Calculated properties

rhombohedral CaRh₂IrGa₄ [R3̄m, #166] was studied in r2SCAN, where its ⟨q_Bader⟩(Ca) equals 1.39 e, its ⟨q_Bader⟩(Rh) equals -0.85 e, its ⟨q_Bader⟩(Ir) equals -1.01 e and its ⟨q_Bader⟩(Ga) equals 0.33 e.